Computed values

Task: estimate the LAK on r²SCAN geometries result for an H atom (of a hydroxyl; nearest O at 0.970 and 2.35 Å; its O has Ga at 2.01 Å (which has 4 O), Ga at 2.01 Å (3 O)) at interstitial H (charge -1; as a hydroxyl; nearest metals Ga at 2.4 Å, Ga at 2.5 Å, Ga at 2.6 Å, Ga at 3.1 Å and Ga at 3.2 Å) in amorphous ternary oxide containing gallium and zinc in a mole ratio of 5 to 1 (remark: such values missed their lab check, which had only other elements; a learned potential made the glass; metals trap two of the electrons; includes a lasting rearrangement of the glass).
Answer: quadrupole coupling C_Q of ²H 0.290 MHz and field-gradient asymmetry η 0.04

Task: estimate the r2SCAN result for an H atom (neighbours Zn at 1.64 Å (which has 3 O), In at 1.85 Å (5 O); nearest O at 2.36 and 2.66 Å) at an O vacancy with one H 4.0 Å away (charge -1; as H on metal; the missing O was bonded to 2 In and 2 Zn; the metals nearest to the vacant site are Ga at 1.6 Å, In at 1.6 Å, Zn at 2.1 Å, Ga at 3.2 Å and Zn at 3.4 Å) in amorphous In-Ga-Zn-O (In:Ga:Zn = 3:1:1) (remark: such values missed their lab check, which had only other elements; a learned potential made the glass; it may ionize in a larger cell; metals trap two of the electrons, and in HSE06 such forms are almost never as stable as charge +1).
Answer: quadrupole coupling C_Q of ²H 0.089 MHz and field-gradient asymmetry η 0.03

Task: estimate the HSE06 on r²SCAN geometries result for an H atom (of a hydroxyl; nearest O at 0.983 and 1.78 Å; its O has In at 2.27 Å (which has 6 O), In at 2.31 Å (4 O), In at 2.32 Å (6 O)) at interstitial H (charge -1; as a hydroxyl; nearest metals Zn at 2.4 Å, In at 2.6 Å, In at 2.7 Å, Zn at 2.8 Å and In at 2.9 Å) in amorphous ternary oxide containing indium and zinc in a mole ratio of 2 to 1 (remark: such values missed their lab check, which had only other elements; a learned potential made the glass; it may ionize in a larger cell; metals trap two of the electrons, and in HSE06 such forms are almost never as stable as charge +1; includes a lasting rearrangement of the glass).
Answer: quadrupole coupling C_Q of ²H 0.239 MHz and field-gradient asymmetry η 0.06

Q: What does HSE06 on r²SCAN geometries give for an H atom (neighbours Zn at 1.69 Å (which has 3 O), Ga at 1.75 Å (4 O); nearest O at 2.48 and 2.64 Å) at an O vacancy holding one H (charge -1; as H on metal; the missing O was bonded to 2 Ga and 2 Zn; nearest metals Ga at 1.8 Å, Zn at 2.1 Å, Zn at 2.1 Å, Ga at 2.4 Å and Ga at 3.3 Å) in amorphous ternary oxide containing gallium and zinc in a mole ratio of 2 to 1 (remark: such values missed their lab check, which had only other elements; a learned potential made the glass; metals trap two of the electrons; includes a lasting rearrangement of the glass)?
A: The quadrupole coupling C_Q of ²H is 0.073 MHz and the field-gradient asymmetry η is 0.23.

Task: estimate the HSE06 on r²SCAN geometries result for an H atom (neighbours Zn at 1.65 Å (which has 3 O), Zn at 1.89 Å (4 O); nearest O at 2.49 and 2.59 Å) at an O vacancy with one H 2.1 Å away (charge -1; as H on metal; the missing O was bonded to 1 Ga and 2 Zn; the metals nearest to the vacant site are Ga at 1.5 Å, Zn at 1.6 Å, Zn at 1.9 Å, Ga at 3.3 Å and Zn at 3.4 Å) in amorphous In-Ga-Zn-O (In:Ga:Zn = 1:1:4) (remark: such values missed their lab check, which had only other elements; a learned potential made the glass; it may ionize in a larger cell; metals trap two of the electrons, and in HSE06 such forms are almost never as stable as charge +1).
Answer: quadrupole coupling C_Q of ²H 0.043 MHz and field-gradient asymmetry η 0.60

Task: estimate the HSE06 on r²SCAN geometries result for an H atom (neighbours Zn at 1.73 Å (which has 3 O), In at 1.82 Å (4 O), Zn at 2.16 Å (3 O); nearest O at 2.50 and 2.67 Å) at an O vacancy holding one H (charge -1; as H on metal; the missing O was bonded to 1 In and 3 Zn; nearest metals Zn at 1.7 Å, Zn at 1.9 Å, In at 2.1 Å, Zn at 2.6 Å and Zn at 2.9 Å) in amorphous ternary oxide containing indium and zinc in a mole ratio of 1 to 5 (remark: such values missed their lab check, which had only other elements; a learned potential made the glass; it may ionize in a larger cell; metals trap two of the electrons, and in HSE06 such forms are almost never as stable as charge +1).
Answer: quadrupole coupling C_Q of ²H -0.043 MHz and field-gradient asymmetry η 0.82

Q: What does LAK on r²SCAN geometries give for an H atom (neighbours Ga at 1.54 Å (which has 3 O); nearest O at 2.24 and 2.56 Å) at interstitial H (charge -1; as H on metal; nearest metals Ga at 1.5 Å, Zn at 2.8 Å, Zn at 2.9 Å, Ga at 3.1 Å and Ga at 3.2 Å) in amorphous ternary oxide containing gallium and zinc in a mole ratio of 1 to 1 (remark: such values missed their lab check, which had only other elements; a learned potential made the glass; usually not the lowest form at this charge)?
A: The quadrupole coupling C_Q of ²H is 0.076 MHz and the field-gradient asymmetry η is 0.05.

Task: estimate the HSE06 on r²SCAN geometries result for an H atom (neighbours Zn at 1.68 Å (which has 3 O), Zn at 1.72 Å (3 O); nearest O at 2.94 and 2.94 Å) at an O vacancy holding one H (charge +1; as H on metal; the missing O was bonded to 1 Ga and 3 Zn; nearest metals Zn at 1.7 Å, Zn at 2.3 Å, Zn at 2.5 Å, Zn at 2.6 Å and Ga at 3.3 Å) in amorphous ternary oxide containing gallium and zinc in a mole ratio of 1 to 2 (remark: such values missed their lab check, which had only other elements; a learned potential made the glass; includes a lasting rearrangement of the glass).
Answer: quadrupole coupling C_Q of ²H 0.068 MHz and field-gradient asymmetry η 0.26

Task: estimate the LAK on r²SCAN geometries result for an H atom (neighbours In at 1.79 Å (which has 4 O), Zn at 1.88 Å (3 O); nearest O at 2.38 and 2.39 Å) at an O vacancy holding one H (charge -1; as H on metal; the missing O was bonded to 1 In, 2 Ga and 1 Zn; nearest metals Ga at 1.6 Å, Ga at 1.6 Å, Zn at 2.1 Å, In at 2.1 Å and In at 3.7 Å) in amorphous In-Ga-Zn-O (In:Ga:Zn = 2:1:1) (remark: such values missed their lab check, which had only other elements; a learned potential made the glass; it may ionize in a larger cell; metals trap two of the electrons, and in HSE06 such forms are almost never as stable as charge +1).
Answer: quadrupole coupling C_Q of ²H 0.070 MHz and field-gradient asymmetry η 0.09

Q: What does LAK on r²SCAN geometries give for an H atom (neighbours Ga at 1.55 Å (which has 3 O), In at 2.09 Å (3 O); nearest O at 2.81 and 2.84 Å) at an O vacancy holding one H (charge -1; as H on metal; the missing O was bonded to 1 In, 1 Ga and 1 Zn; nearest metals Ga at 1.7 Å, In at 2.2 Å, Zn at 2.4 Å, Zn at 3.1 Å and Zn at 3.2 Å) in amorphous In-Ga-Zn-O (In:Ga:Zn = 1:1:2) (remark: such values missed their lab check, which had only other elements; a learned potential made the glass; it may ionize in a larger cell; metals trap two of the electrons, and in HSE06 such forms are almost never as stable as charge +1)?
A: The quadrupole coupling C_Q of ²H is 0.100 MHz and the field-gradient asymmetry η is 0.05.

Task: estimate the r2SCAN result for an H atom (of a hydroxyl; nearest O at 0.996 and 1.62 Å; its O has Ga at 1.92 Å (which has 4 O), In at 2.24 Å (5 O)) at interstitial H (charge -1; as a hydroxyl; nearest metals Ga at 2.6 Å, In at 2.7 Å, Ga at 2.8 Å, Ga at 2.9 Å and Ga at 3.2 Å) in amorphous ternary oxide containing indium and gallium in a mole ratio of 1 to 5 (remark: such values missed their lab check, which had only other elements; a learned potential made the glass; metals trap two of the electrons, and in HSE06 such forms are almost never as stable as charge +1; includes a lasting rearrangement of the glass).
Answer: quadrupole coupling C_Q of ²H 0.200 MHz and field-gradient asymmetry η 0.10

Task: estimate the LAK on r²SCAN geometries result for an H atom (neighbours Ga at 1.57 Å (which has 4 O); nearest O at 2.54 and 2.63 Å) at interstitial H (charge -1; as H on metal; nearest metals Ga at 1.6 Å, Ga at 2.7 Å, Ga at 2.9 Å, Zn at 3.2 Å and Zn at 3.4 Å) in amorphous In-Ga-Zn-O (In:Ga:Zn = 1:2:1) (remark: such values missed their lab check, which had only other elements; a learned potential made the glass; usually not the lowest form at this charge).
Answer: quadrupole coupling C_Q of ²H 0.077 MHz and field-gradient asymmetry η 0.06